compound & space group & case & theory & result \\
\hline
MgNi2O3 & P-3m1, #164 & under biaxial strain of -3% in the (0001) plane & rigid-ion Morse (force field) & volume per atom 9 Å³ per atom \\
Al5P2As3 & R3m & - & PBEsol & average electron effective mass 0.32 m0 \\